DFT results

Crystal, System, Method, Remark, ¹⁷O QCC (C_Q) [MHz]
low-density amorphous InGaZnO4 (5.53 g/cm³), "O atom (bonded to 1 In, 1 Ga and 1 Zn; 2.73 Å from the defect) at an O vacancy (charge +2; the missing O was bonded to 2 In, 1 Ga and 1 Zn; nearest metals Ga at 2.0 Å, Zn at 2.0 Å, In at 2.2 Å, In at 2.7 Å and In at 2.8 Å)", LAK on r2SCAN geometries, such values missed their lab check; a learned potential made the glass, 4.88